[r²SCAN] orthorhombic VFeP [No. 62] (remark: With all its spins parallel, the crystal lies 7.0 meV per spin above this order in r2SCAN, which is far less than in the model. So its spins don't follow the model, and none of these values can be relied on): mean sphere-integrated spin moment per V atom = 0.66 Bohr magnetons
[r²SCAN] hexagonal LaRhS [No. 187]: imaginary dielectric function ε_2 (interband only) at 3 eV = 12, imaginary dielectric function ε_2 (interband only) at 5 eV = 8.7
[r²SCAN] rhombohedral SrZnO₂ [No. 166]: shear modulus = 13.8 GPa, elastic modulus = 38.7 GPa, transverse contraction ratio = 0.40, calculated density = 4.10 g/cc, bulk modulus under hydrostatic loading = 59.7 GPa, universal anisotropy factor A_U = 12
[r2SCAN+rVV10] C14H15NOS [Pc]: hole effective mass m_h* at 12° from the (001) normal = 3.5 m_e, hole eff. mass (12° from a) = 8.1 m_e, m_h* (∥ b) = 20 m_e
[r²SCAN] Y2ZrZn6 [P6/mmm]: d ln μ/d ln V of the magnetic moment μ = 0.53, bulk modulus under hydrostatic loading = 83.7 GPa
[r²SCAN] orthorhombic BaCaSi [No. 62]: Ba 5p PDOS per atom integrated over occupied states = 6.0, band center ε_5p − E_VBM of occupied Ba states = -13.76 eV, Si 3p PDOS per atom integrated over occupied states = 4.4, band center ε_3p − E_VBM of occupied Si states = -0.83 eV
[r²SCAN] ZnSnF4 [P1]: C24 = -1.9 GPa, C25 = 1.8 GPa, C26 = 0.1 GPa, C34 = 3.7 GPa, C35 = 1.1 GPa, C36 = 0.1 GPa
[r2SCAN+rVV10] rhombohedral InZrTe₂ [No. 160]: ħω_p (intraband, unscreened) = 3.08 eV, minimum unscreened plasma energy over polarizations = 2.18 eV, energy of the lowest plasmon mode = 15.31 eV, onset of interband transitions = 0.42 eV, α_s (opaque sample) = 56 %, light transmittance τ_v of a 10 nm layer = 46 %
[r2SCAN+rVV10] triclinic C₁₆H₁₉BrN₂O [No. 2]: hole mass m_h at 17 degrees from [110] = 12 m_e, effective hole mass along a direction tilted 23° from the normal to the b–c plane = 18 m_e, hole mass m_h at 22 degrees from [11̄1̄] = 46 m_e
[r²SCAN] orthorhombic ScTiIn [No. 63]: NN Ti–In separation = 2.90 Å, NN Sc–In separation = 2.99 Å
[r²SCAN] Mg2PtGa [P63/mmc]: imaginary dielectric function ε_2 (interband only) at 0.5 eV = 6.3, imaginary dielectric function ε_2 (interband only) at 0.75 eV = 12, imaginary dielectric function ε_2 (interband only) at 1 eV = 22, imaginary dielectric function ε_2 (interband only) at 1.25 eV = 17, imaginary dielectric function ε_2 (interband only) at 1.5 eV = 11, imaginary dielectric function ε_2 (interband only) at 2 eV = 14
[r2SCAN+rVV10] cubic Fr₂NaScCl₆ [No. 225]: VB1–VB2 splitting = 0.00 eV
[r²SCAN] Ca3Rh4P4 [Immm]: imaginary dielectric function ε_2 (interband only) at 0.5 eV = 76, imaginary dielectric function ε_2 (interband only) at 0.75 eV = 44, imaginary dielectric function ε_2 (interband only) at 1 eV = 23, imaginary dielectric function ε_2 (interband only) at 1.25 eV = 23, imaginary dielectric function ε_2 (interband only) at 1.5 eV = 18, imaginary dielectric function ε_2 (interband only) at 2 eV = 15
[r²SCAN] cubic V₂CrRu [No. 225]: cell volume per atom = 13.1 Å3/atom
[r²SCAN] MgTiPd2Bi2 [I-42d]: heat of formation = -0.49 eV per atom
[r²SCAN] BaNi4As3 [P4/mmm]: heat of formation = -0.55 eV per atom